VNaCs2Br6 (No. 225); r²SCAN+U+rVV10; total magnetic moment per atom 0.20 Bohr magnetons per atom
Fr3WH7 (Fmm2); DFT (r2SCAN); total magnetic moment per atom 0.00 Bohr magnetons per atom
NaPdS2O8 (No. 12); DFT (r2SCAN); total magnetic moment per atom 0.00 Bohr magnetons per atom
TiCsBr4 (No. 15); r²SCAN+U+rVV10; total magnetic moment per atom 0.17 Bohr magnetons per atom
Ti2Ag (Cmcm); DFT (r2SCAN); total magnetic moment per atom 0.00 Bohr magnetons per atom
Pu2AgRbTe4 (No. 63); r²SCAN+rVV10; total magnetic moment per atom 0.00 Bohr magnetons per atom
CrN (No. 194); DFT (r2SCAN); total magnetic moment per atom 0.00 Bohr magnetons per atom
MnMg14Y (No. 187); DFT (r2SCAN); total magnetic moment per atom 0.29 Bohr magnetons per atom
AlCr3V4 (No. 123); DFT (r2SCAN); total magnetic moment per atom 0.05 Bohr magnetons per atom
Fr2CuBrCl3 (I4mm); r²SCAN+rVV10; total magnetic moment per atom 0.14 Bohr magnetons per atom
Hf2CrNa2Te6 (No. 12); r²SCAN+rVV10; total magnetic moment per atom 0.36 Bohr magnetons per atom
GaCrV (No. 12); DFT (r2SCAN); total magnetic moment per atom 0.00 Bohr magnetons per atom
ZrMn (Fd-3m); DFT (r2SCAN); total magnetic moment per atom 0.10 Bohr magnetons per atom
Gd2Cs3Cl9 (No. 164); r²SCAN+rVV10; total magnetic moment per atom 0.00 Bohr magnetons per atom
Zn2NpO10P2 (No. 12); r²SCAN+U; total magnetic moment per atom 0.07 Bohr magnetons per atom
Pd5Rh (No. 65); DFT (r2SCAN); total magnetic moment per atom 0.57 Bohr magnetons per atom
ScTi2Zn6 (P6/mmm); DFT (r2SCAN); total magnetic moment per atom 0.00 Bohr magnetons per atom
Rb3PaPu2Se6 (C2/m); r²SCAN+rVV10; total magnetic moment per atom 1.00 Bohr magnetons per atom
MnF3·3H2O (No. 14); r²SCAN+U+rVV10; total magnetic moment per atom 0.31 Bohr magnetons per atom
Pd5Mo (No. 65); DFT (r2SCAN); total magnetic moment per atom 0.00 Bohr magnetons per atom
AlZnPt2Co2Ti2 (No. 115); DFT (r2SCAN); total magnetic moment per atom 0.00 Bohr magnetons per atom
Ti6V2Mo (P-1); DFT (r2SCAN); total magnetic moment per atom 0.00 Bohr magnetons per atom
In3Zn5Ba2 (No. 115); DFT (r2SCAN); total magnetic moment per atom 0.06 Bohr magnetons per atom
U2Pb3Se8 (No. 12); r²SCAN+rVV10; total magnetic moment per atom 0.00 Bohr magnetons per atom
PuKRb2F6 (No. 12); r²SCAN+U; total magnetic moment per atom 0.50 Bohr magnetons per atom
PuAc3Cs3S8 (No. 166); r²SCAN+rVV10; total magnetic moment per atom 0.27 Bohr magnetons per atom
NpSrK2S4 (No. 10); r²SCAN+rVV10; total magnetic moment per atom 0.38 Bohr magnetons per atom
InMgBa2 (No. 44); DFT (r2SCAN); total magnetic moment per atom 0.03 Bohr magnetons per atom
AuNiBa5 (No. 15); DFT (r2SCAN); total magnetic moment per atom 0.09 Bohr magnetons per atom
RbCuMoBr6 (C2); r²SCAN+U+rVV10; total magnetic moment per atom 0.00 Bohr magnetons per atom
Pu2CoBa3O9 (No. 164); r²SCAN+U; total magnetic moment per atom 0.00 Bohr magnetons per atom
Au6Ni (No. 12); DFT (r2SCAN); total magnetic moment per atom 0.00 Bohr magnetons per atom